r2SCAN predicts that a dilute Pb solute in MoGe2 in Pnma has a heat of solution of Pb on Ge's site of 1.59 eV, a heat of solution of Pb on Ge's site at saturation of 1.59 eV and a change of volume by one atom of Pb on Ge's site of 9.8 Å³.